Calculated properties

compound; space group; method; remark; highest-frequency Γ mode without LO–TO splitting [cm⁻¹]
Al4PAsSb2; P-4m2; HSE06; without LO-TO splitting; 407